In the lab, Be4TeO7 (F-43m) shows a density of 4.2 g/cm³ (cubic, powder, measured density). With r²SCAN, we obtain for Be4TeO7 (No. 216) a calculated density of 4.20 g/cm^3, a formation energy with respect to competing phases of -62 meV per atom and a cohesive energy Ec of 5.47 eV atom⁻¹. In the lab, La2Hf2O7 (Fd-3m) shows a density of 7.84 g/cm³ (pyrochlore). Calculations on La2Hf2O7 pyrochlore with PBEsol yield a calculated density of 8.08 g/cm^3 and a formation energy with respect to competing phases of -59 meV per atom. Calculations on Zr3SiO8 (No. 121) with r²SCAN yield a calculated density of 5.53 g/cm^3, a formation energy with respect to competing phases of 47 meV per atom and a cohesive energy Ec of 7.24 eV atom⁻¹. Calculations on CsV4O10 (C2/m) with r²SCAN yield a calculated density of 3.83 g/cm^3, a formation energy with respect to competing phases of 10 meV per atom, a cohesive energy Ec of 5.74 eV atom⁻¹ and an electronic DOS g(EF) of 0.15 per eV per atom. Calculations on Zn3OF4 (No. 115) with r2SCAN+rVV10 yield a calculated density of 4.21 g/cm^3, a formation energy with respect to competing phases of 192 meV per atom and a cohesive energy Ec of 3.59 eV atom⁻¹. Experimentally, Al2S3 (wurtzite) has a density of 2550 kg/m³. With vdW-DF3-opt2, we obtain for Al2S3 (P31c) a calculated density of 2.49 g/cm^3 and a formation energy with respect to competing phases of 36 meV per atom. Calculations on Sc2Zr10Ga4C7Br (No. 194) with r²SCAN yield a calculated density of 6.12 g/cm^3, a formation energy with respect to competing phases of 27 meV per atom, a cohesive energy Ec of 6.39 eV atom⁻¹ and an electronic DOS g(EF) of 0.28 per eV per atom. Calculations on Li5Ag4AuSc6In4O20 (No. 12) with r²SCAN yield a calculated density of 5.80 g/cm^3 and a cohesive energy Ec of 5.15 eV atom⁻¹. Calculations on BaSrCdMoO6 (No. 148) with r2SCAN+rVV10 yield a calculated density of 6.31 g/cm^3, a formation energy with respect to competing phases of 11 meV per atom and a cohesive energy Ec of 5.41 eV atom⁻¹. With r2SCAN+U, we obtain for GdTi(BO3)2 (No. 2) a calculated density of 4.93 g/cm^3 and a formation energy with respect to competing phases of 17 meV per atom. With r²SCAN, we obtain for Ga3RhO6 (No. 12) a calculated density of 6.29 g/cm^3, a formation energy with respect to competing phases of 24 meV per atom and a cohesive energy Ec of 4.87 eV atom⁻¹. With r²SCAN, we obtain for Ba4Nb9HO16 (No. 129) a calculated density of 6.76 g/cm^3, a formation energy with respect to competing phases of 32 meV per atom, a cohesive energy Ec of 6.48 eV atom⁻¹ and an electronic DOS g(EF) of 0.16 per eV per atom.